{"compound": "unsupported 8-cation-layer (011) slab cleaved from ferroelectric o-Hf₀.₅Zr₀.₅O₂ (Pca21)", "system": "spontaneous polarization along c, Hf/Zr/Hf/Zr plane sequence, top and bottom surfaces each with 3 NH₃ added per 37 Å²", "method": "r²SCAN on r²SCAN+rVV10 geometries", "remark": "not checked against measurements; some molecules are loosely bound and turn easily; sensitive to the arrangement of H", "vacuum level at the polarization's positive face minus that at its negative face [eV]": -0.92}
{"compound": "unsupported 8-cation-layer (001) slab cleaved from ferroelectric o-HfO₂ (Pca21)", "system": "polar c axis, 26 Å² surface cell with 2 H₂O adsorbed per face and 1 H⁺ moved from the P+ face to the P− face", "method": "HSE06 on r²SCAN+rVV10 geometries", "remark": "not checked against measurements; sensitive to the arrangement of H", "vacuum level at the polarization's positive face minus that at its negative face [eV]": 1.09}
{"compound": "unsupported 8-cation-layer (101) slab cleaved from ferroelectric o-ZrO₂ (Pca21)", "system": "polar c axis, 3 O replaced by NH per 37 Å² cell on each surface, faces labeled by the as-cut polarization", "method": "LDA on r²SCAN+rVV10 geometries", "remark": "not checked against measurements; the film left that phase as it relaxed, and what it became depends on the search; sensitive to the arrangement of H", "vacuum level at the polarization's positive face minus that at its negative face [eV]": 0.00}